With PBEsol on r2SCAN+rVV10 geometries, we obtain for a free-standing ZrO₂ slab (parent phase: cubic Fm-3m, orientation: (110), cation layers: 8) (H₂O uptake: 3 per 36 Å² per face) (remark: not checked against measurements; the film left that phase as it relaxed, and what it became depends on the search; some molecules are loosely bound and turn easily; sensitive to the arrangement of H) an absolute vacuum-level difference between the two surfaces of 1.21 eV.
With r2SCAN on r2SCAN+rVV10 geometries, we obtain for a T-phase (P42/nmc) Hf₀.₅Zr₀.₅O₂ (112) film with 8 layers of metal ions and vacuum on both sides (indices in the a, b, c = 3.6, 3.6, 5.2 Å setting, Hf/Zr alternating plane by plane, after adsorption of 1 NH₃ per side per 37 Å² cell) (remark: not checked against measurements; it may have no barrier to the lower form; sensitive to the arrangement of H; only metastable) an absolute vacuum-level difference between the two surfaces of 0.13 eV.